DFT results

C12H9CoO4 in C2/c by r²SCAN+rVV10 => electron density of states mass 4.5 m_e, effective density of conduction states at 300 K 2.4e+20 per cm³, distance to the next conduction band 0.00 eV, hole mass 9.5 m_e, hole density of states mass 5.9 m_e, effective density of valence states at 300 K 3.6e+20 per cm³